First-principles data

When a surface Ga atom (bonded to 3 As, and to F of the adsorbate; 2.4 Å below the adsorbate-free surface's top heavy atom) beside reacted ClF3 (split into Cl (on As), F (on As) and 2 × F (on Ga)) on clean GaAs(110) slab (coverage 0.74 × 10¹⁴ cm⁻²) is calculated with PBEsol ΔSCF on r2SCAN+rVV10 geometries (remark: its lab check passed, but had no case like this; its calibration, in a metal, may not carry over; other products may be lower), the binding energy Eb of the gallium 2p3/2 level with respect to the vacuum level of the surface without adsorbates (calibrated to one measured line) is 1122.09 eV.
We ran r2SCAN ΔSCF on r2SCAN+rVV10 geometries on a surface Ga atom (bonded to H and 3 O; 0.1 Å above the adsorbate-free surface's top heavy atom) beside reacted H2 (split into H (on Ga) and H (on O)) on clean (010) surface of β-Ga2O3 (coverage 0.73 × 10¹⁴ cm⁻²) (remark: its lab check passed, but had no case like this; the surface is metastable, as it has a lower form; its calibration, in a metal, may not carry over; other products may be lower) and found that its binding energy Eb of the gallium 2p3/2 level with respect to the vacuum level of the surface without adsorbates (calibrated to one measured line) is 1122.35 eV.
When a surface Ga atom (bonded to 3 N, and to O of the adsorbate; 0.1 Å above the adsorbate-free surface's top heavy atom) beside reacted RuO4 (split into O3Ru (on Ga and N) and O (on Ga)) on clean GaN(10-10) slab (coverage 1.01 × 10¹⁴ cm⁻²) is calculated with r2SCAN ΔSCF on r2SCAN+rVV10 geometries (remark: its lab check passed, but had no case like this; its calibration, in a metal, may not carry over; other products may be lower; less sure, as electrons probably drifted into a level that the hole pulls down), the binding energy Eb of the gallium 2p3/2 level with respect to the vacuum level of the surface without adsorbates (calibrated to one measured line) is 1122.36 eV.
When a surface Ga atom (bonded to 4 O, and to O of the adsorbate; 1.1 Å below the adsorbate-free surface's top heavy atom) beside the adsorbed product of the step O-MoF5* + H2O → O-MoF4(OH)* + HF (earlier: MoF6 binds at O-H and loses F as HF) on amorphous InGaZnO4 surface with OH at an areal density of 6.9 nm⁻² (coverage 0.86 × 10¹⁴ cm⁻²) is calculated with r2SCAN ΔSCF on r2SCAN+rVV10 geometries (remark: its lab check passed, but had no case like this; one small patch, and a learned potential made the glass; the surface is metastable, as it has a lower form; its calibration, in a metal, may not carry over; the product may have lower forms), the binding energy Eb of the gallium 2p3/2 level with respect to the vacuum level of the surface without adsorbates (calibrated to one measured line) is 1122.24 eV.